DFT results

InP (#216), (110) antiphase boundary, after in-plane rigid-body translation from the ideal structure, hole concentration 2×10²⁰ cm⁻³
functional: r²SCAN
remark: not checked against measurements
planar fault energy: 439 mJ/m²

ZnTe (#216), (110) antiphase boundary, laterally shifted from the ideal geometry, n = 2×10²⁰ cm⁻³
functional: PBEsol on r²SCAN geometries
remark: not checked against measurements
planar fault energy: 1020 mJ/m²

Ru (#225), four-layer hexagonal inclusion on (111), upper and lower faces combined
functional: LDA on r²SCAN geometries
remark: not checked against measurements
planar fault energy: -1160 mJ/m²

GaAs (#216), shifted antiphase boundary (APB) on the (110) plane, with an in-plane translation away from the ideal structure
functional: r²SCAN
remark: not checked against measurements
planar fault energy: 700 mJ/m²

AlAs (#216), (111) CTB, rotation twin, n = 2×10²⁰ cm⁻³
functional: LDA on r²SCAN geometries
remark: not checked against measurements
planar fault energy: 12.2 mJ/m²

AlN (P63mc), inversion domain boundary of the type IDB* on (10-10)
functional: LDA on r²SCAN geometries
remark: not checked against measurements
planar fault energy: 265 mJ/m²

ZnS (#216), (110) antiphase boundary, laterally shifted from the ideal geometry, n = 2×10²⁰ cm⁻³
functional: HSE06 on r²SCAN geometries
remark: not checked against measurements; the cell has little or no gap
planar fault energy: 2521 mJ/m²

TiAl (#123), (111) complex stacking fault, R = 1/6[2̄11]
functional: r²SCAN
remark: this method missed its lab check; a lower, probably false magnetic state was set aside
planar fault energy: 393 mJ/m²

Al (#225), three-layer (111) twin lamella, upper and lower faces combined
functional: r²SCAN
remark: not checked against measurements
planar fault energy: 138 mJ/m²
unrelaxed fault energy: 141 mJ/m²

GaP (#216), (111) CTB, rotational twin, out-of-plane strain of −3%, with the work done against the resulting stress, held constant, included
functional: r²SCAN
remark: not checked against measurements
planar fault energy: 32.2 mJ/m²

InN (P63mc), I1 stacking fault on (0001), with 10×10²⁰ free holes per cm³
functional: LDA on r²SCAN geometries
remark: not checked against measurements
planar fault energy: 33.5 mJ/m²

intrinsic (111) stacking fault in a random A1-type Al₀.₉₁₇Li₀.₀₈₃ solid solution, in the absence of segregation
functional: PBEsol on r²SCAN geometries
remark: the same calculation in r2SCAN missed its lab check
areal fault energy: 128 mJ/m²

SiC (F-43m), antiphase boundary on (110), after sliding sideways from the ideal structure
functional: r²SCAN
remark: not checked against measurements
planar fault energy: 2264 mJ/m²

ZnO (#186), (0001) intrinsic stacking fault with ...ABABCBCB... stacking, 10×10²⁰ e⁻/cm³ in the conduction band
functional: PBEsol on r²SCAN geometries
remark: not checked against measurements
planar fault energy: 22.8 mJ/m²

BP (#216), (111) intrinsic stacking fault
functional: PBEsol on r²SCAN geometries
planar fault energy: 41.0 mJ/m²

intrinsic fault in the stacking of the (111) planes of a random zincblende ZnSe₀.₅Te₀.₅ alloy, in the absence of segregation
functional: PBEsol on r²SCAN geometries
remark: the same calculation in r2SCAN missed its lab check
areal fault energy: 19.8 mJ/m²

AlSb (F-43m), antiphase boundary on (110), after sliding sideways from the ideal structure, under 3% tensile strain along the plane's normal, counting the work against that constant stress
functional: r²SCAN
remark: not checked against measurements
planar fault energy: 425 mJ/m²

CdTe (#216), (111) intrinsic stacking fault, at a hole carrier density nh of 2×10^20 cm^-3
functional: HSE06 on r²SCAN geometries
remark: not checked against measurements
planar fault energy: 9.1 mJ/m²

Ag (#225), (111) intrinsic stacking fault, 3% out-of-plane tensile strain, with work against the resulting constant stress counted in the energy
functional: r²SCAN
remark: not checked against measurements
planar fault energy: 11.4 mJ/m²

Zn (#194), (0001) I3 (T2) stacking fault
functional: LDA on r²SCAN geometries
remark: not checked against measurements
planar fault energy: 113 mJ/m²

CdS (#216), four-layer hexagonal inclusion on (111), upper and lower faces combined
functional: r²SCAN
remark: not checked against measurements
planar fault energy: -22.9 mJ/m²
unrelaxed fault energy: -22.7 mJ/m²

GaN (#216), three-layer (111) twin lamella, upper and lower faces combined
functional: r²SCAN
remark: not checked against measurements
planar fault energy: -54.7 mJ/m²
unrelaxed fault energy: -54.2 mJ/m²

BN (#216), (111) intrinsic stacking fault, biaxially stretched by 2% in the plane
functional: HSE06 on r²SCAN geometries
remark: not checked against measurements
planar fault energy: 260 mJ/m²

Ge (#227), (111) CTB, at a hole carrier density nh of 2×10^20 cm^-3
functional: PBEsol on r²SCAN geometries
remark: not checked against measurements
planar fault energy: 31.0 mJ/m²